First-principles data

When potassium thioantimonate [R3m, no. 160] is calculated with r2SCAN, the energy of formation is -1.07 eV per atom.